Computed values

Sc5Bi4Se, film, in (001) orientation,, thickness ≈ 15 Å, indices referred to the ordered cell, Sb substituted for the outermost Bi / HSE (remark: doubtful) / electron work function 3.77 eV
LaPtRhGe2 (P4/nmm, #129), (100) slab, d_slab = 8.5 Å / r²SCAN / electron work function 4.05 eV
Fe2Pt2PdNi2 (C2/m, #12), (001) slab, d_slab = 11.7 Å / r²SCAN / electron work function 4.30 eV
MgScHf (P4/nmm, #129), (100) slab, d_slab = 11.1 Å / GGA-PBEsol / electron work function 3.27 eV
Sr2Rh3Sb4 (Fmmm, #69), (110) slab, d_slab = 10.3 Å / HSE / electron work function 3.70 eV
PdNiSb (F-43m, #216), (110) slab, d_slab = 8.3 Å / TM / electron work function 4.78 eV
AgCu2Al (Pmmn, #59), (100) slab, d_slab = 8.6 Å / HSE / electron work function 4.73 eV
WPt2Ni2 (C2/m, #12), (100) slab, d_slab = 9.0 Å / optB88-vdW / electron work function 4.95 eV